{"compound": "Cu substituting for Si at the coincidence interface of Si-terminated CoSi2(111) with bcc Ta(110)", "system": "one solute atom per 1.22 nm², matched at 5:8 surface cells, rotated by 24.7°, Ta strained by 0.5% and -1.5%", "method": "r²SCAN", "remark": "not checked against measurements; an idealized interface, with no sites tried inside the Ta; the conductor would break within itself first", "free surface segregation energy, bulk CoSi2 substitutional site → CoSi2 fracture surface (negative when surface-bound) [eV]": -0.44}